r2SCAN meta-GGA run on HfTi4N5 in Immm, (010) surface, 6.4 Å film finished: surface energy γ = 1.51 J m⁻²
SevenNet-0 (machine-learned potential) run on RhCoCu2Al6 in P3m1, neutral antisite cobalt on the aluminum sublattice (next to 6 Al, 4 Cu and 1 Rh), 30-atom cell, chemical potentials of the pure elements finished: defect formation enthalpy ΔHf = 0.75 eV
DFT (PBEsol) run on MgZrTiO5(001) surface in C2/m, 10.2 Å thick layer finished: E_vac − E_CBM = 3.80 eV
MACE-MPA-0 (machine-learned potential) run on CsKSiH6 in F-43m, neutral interstitial potassium, 72-atom cell, chemical potentials of the pure elements finished: defect formation enthalpy ΔHf = -0.26 eV
r2SCAN meta-GGA run on TaMo3Si2Ge6 in Pm, Ti substituting for Mo (next to 5 Ge and 4 Si), 1 in 6 finished: lattice parameter along the a axis = 6.339 Å, cell parameter along the b axis = 3.420 Å, c = 8.677 Å, avg. dopant–NN distance (9 neighbors) = 2.685 Å, atomic volume change ΔΩ/Ω0 = 0.715 %
HSE06 hybrid DFT run on Ti4C3O in R-3m finished: DOS within ~0.2 eV of EF = 0.313 states/eV per atom
r2SCAN+rVV10 run on GeBi2Se4 in R-3m, ultrathin sheet, 1-layer finished: calculated band gap Eg = 1.05 eV
HISS run on CuAsSe2, film, in (100) orientation,, approximately 8 Å thick, indexed in the ordered unit cell, with Sb on the outermost As sites finished: calculated band gap Eg = 1.05 eV
HISS run on Y2Pt3ZnGa4 in C222, nickel on the platinum site (4-fold site), 1-in-9 replacement (remark: doubtful: the cell isn't fully relaxed) finished: DOS within ~0.4 eV of EF = 0.344 states/eV per atom
DFT (PBEsol) run on bixbyite-type V2O3, cobalt on the vanadium site (site 1 of 2), 1-in-16 replacement finished: energy of substitution = 2.71 eV
HSE06 hybrid DFT run on VHf3NbC5 in Imm2 (remark: doubtful: it includes the strain energy of another functional's geometry) finished: E_form = -0.80 eV atom⁻¹
MS2 run on TiCoAl5 in P4/mmm finished: DOS within ~0.4 eV of EF = 0.403 states/eV per atom
r2SCAN meta-GGA run on YNb2Pd9 in P4/mmm, neutral antisite niobium on the palladium sublattice (site 3 of 4), supercell of 24 atoms finished: DOS within ~0.4 eV of EF = 0.477 states/eV per atom
DFT-LDA run on AgCu3In(001) surface in P-1, 18.2 Å thick layer finished: DOS within ~0.2 eV of EF = 0.317 states/eV per atom
HSE06 hybrid DFT run on orthorhombic InS in Pnnm (remark: doubtful: it includes the strain energy of another functional's geometry) finished: E_form = -0.59 eV atom⁻¹ [measured: formation enthalpy = -33 kcal/mol (298 K)]
PET-OMAD-S (machine-learned potential) run on Hg2Zn3Se3Te2 in Cm, (010) surface, 8.5 Å film finished: surface energy γ = 0.23 J m⁻²
MN12-SX run on wolframite-type ScTaO4, aluminum on the scandium site, 1-in-4 replacement finished: calculated largest energy gap near the Fermi level = 5.870 eV, calculated HOMO-LUMO gap = 5.870 eV
r2SCAN meta-GGA run on L21 NbRu2Al, silver on the aluminum site, 12.5% Ag-doped finished: lattice parameter along the a axis = 6.167 Å, avg. dopant–NN distance (8 neighbors) = 2.743 Å, atomic volume change ΔΩ/Ω0 = 0.610 %
SOGGA run on Ru3Rh3Co(11-20) surface in R3m, 5.3 Å thick layer finished: WF = 4.66 eV
EV93 run on monoclinic HfO2 in P2_1/c, magnesium on the hafnium site, 12.5% Mg-doped finished: net spin magnetisation per cell = 1.999 Bohr magnetons, max. atomic spin moment ms = 0.472 Bohr magnetons
r2SCAN meta-GGA run on Au4Zn(10-11) surface in R-3m, 7.5 Å thick layer finished: surface energy γ = 0.85 J m⁻²
r2SCAN-L run on HfFe5 in F-43m finished: DOS within ~0.4 eV of EF = 0.616 states/eV per atom, near-EF spin polarization = -20.31 %, max. atomic spin moment ms = 2.933 Bohr magnetons
HSE06 hybrid DFT run on FeSb4 in C2, ruthenium on the iron site, 1-in-6 replacement finished: calculated largest energy gap near the Fermi level = 1.006 eV, calculated HOMO-LUMO gap = 1.006 eV
HISS+SOC run on Sr2ZnPBi in P21/m, (010) surface, 4.5 Å film finished: calculated band gap Eg = 1.57 eV
r2SCAN meta-GGA run on BaPdSeS in P2_1/m finished: shear modulus (VRH average) = 16.23 GPa, Hill Young's modulus EH = 42.93 GPa, energy of mixing ΔE_mix (reference states: BaPdS2 and BaPdSe2, both in space group Cmcm) = 4.329 meV/atom, VRH Poisson's ratio = 0.323, longitudinal wave velocity of the polycrystalline aggregate = 3.384 km s⁻¹, transverse sound velocity vt of the polycrystalline aggregate = 1.732 km s⁻¹
mTASK run on Nd2CN2O2 in P-3m1 finished: net magnetic moment μ = 0.86 μ_B/atom
HSE06 hybrid DFT run on NbTi2Si2C5 in P3m1, gallium on the silicon site (site 1 of 2), 1-in-8 replacement finished: energy of substitution = 0.72 eV
DFT (PBEsol) run on Y5Cu4Ga(110) surface in P4/mmm, 9.7 Å thick layer finished: DOS within ~0.2 eV of EF = 0.825 states/eV per atom
PBEsol+SOC run on Co3Al in Fm-3m finished: net magnetic moment μ = 0.98 μ_B/atom
DFT-LDA run on Ta9Nb2 in C2/m finished: DOS within ~0.4 eV of EF = 1.367 states/eV per atom
r2SCAN meta-GGA run on MAX-phase V2GaC, iron on the vanadium site, 1-in-16 replacement finished: energy of substitution = 1.67 eV
DFT-LDA run on LaAlNb2O8 in P2 (remark: doubtful: it includes the strain energy of another functional's geometry) finished: E_form = -3.24 eV atom⁻¹